DFT results

With PBEsol, we obtain for cation-codoped polar orthorhombic HfO₂ containing Al (6.25% of cation sites) and Ta (6.25% of cation sites) (coherent with the (001) plane of the polar phase at -2% biaxial strain, in its own most stable orientation, one SQS supercell (Hf₂₈Al₂Ta₂O₆₄)) (remark: not checked against measurements) a calculated bandgap (counting any defect levels) of 3.77 eV.
With HSE06 on r2SCAN+rVV10 geometries, we obtain for the tetragonal P42/nmc phase of Hf₀.₇₅Zr₀.₂₅O₂ with 6.25% of the O sublattice left vacant without charge compensation (fully relaxed, single Hf₂₄Zr₈O₆₀ SQS) (remark: not checked against measurements) a calculated bandgap (counting any defect levels) of 1.31 eV.
Calculations on orthorhombic (oIII, Pca2_1) ZrO₂ with 1.56% of its oxygen sites left vacant without charge compensation (in-plane lattice fixed to that of the (111)-oriented polar phase under 0% biaxial strain, own lowest-energy orientation, Zr₃₂O₆₃ supercell) with LDA (remark: not checked against measurements) yield a calculated bandgap (counting any defect levels) of 1.32 eV.
With r2SCAN, we obtain for zinc-blende Al₀.₇₅Sc₀.₂₅N co-doped with 8.33% Si on the cation sublattice and 8.33% C on the anion sublattice (fully relaxed, single Al₃₂Sc₁₂Si₄C₄N₄₄ SQS) (remark: the same calculation in HSE06 missed its lab check) a calculated bandgap (counting any defect levels) of 2.42 eV.
With r2SCAN, we obtain for non-polar orthorhombic (Pbcn) HfO2 with Sc on 3.12% of the cation sites and P on 3.12% of the cation sites (stress-free, one quasi-random Hf30ScPO64 cell) (remark: not checked against measurements) a calculated bandgap (counting any defect levels) of 5.01 eV.
Calculations on an AbC AbC-stacked parallel MgCl₂-on-ZrS₂ heterobilayer (stacking listed bottom to top, anions in uppercase, layers strained to a common in-plane lattice constant) with LDA (remark: not checked against measurements) yield a calculated bandgap of 0.89 eV.
With rev-vdW-DF2 with spin-orbit coupling, we obtain for 6-layer WS₂ stacked AbA BcB AbA CaC AbA BcB from bottom to top (stacking notation starts at the bottom, capitals mark anions) (remark: not checked against measurements) a calculated bandgap of 0.92 eV.
Calculations on a Pbcn-phase HfO₂ supercell with substitutional doping of 3.12 Y per 100 cations and 1.56 H per 100 anions (fully relaxed, single Hf₃₁YO₆₃H SQS) with HSE06 on r2SCAN+rVV10 geometries (remark: not checked against measurements) yield a calculated bandgap (counting any defect levels) of 6.45 eV.
Calculations on a bilayer of H-WSeTe (Se-W-Te from the bottom) in AbA BcB stacking (sites lettered from the bottom, anions in capitals) with optB86b-vdW (remark: not checked against measurements) yield a calculated bandgap of 0.92 eV.
With HSE06 on r2SCAN+rVV10 geometries, we obtain for S-substituted polar orthorhombic ZrO₂ (Pca2_1) with S on 1.56% of the anion sites (σ = 0, Zr₃₂O₆₃S cell, uniform +P → tetragonal → −P switching) a calculated bandgap (at the transition state) of 4.64 eV.
With HSE06 on r2SCAN+rVV10 geometries, we obtain for layered hexagonal ZnO with La donors on 8.33% of the cation sublattice and compensating metal-site vacancies on 4.17% of it, flat layers imposed (fully relaxed, single Zn₄₂La₄O₄₈ SQS) (remark: this method missed its lab check) a calculated bandgap (counting any defect levels) of 2.59 eV.
Calculations on wurtzite-structure BeO (cell relaxed to zero stress) with HSE06 on r2SCAN+rVV10 geometries (remark: this method missed its lab check) yield a calculated bandgap of 9.62 eV.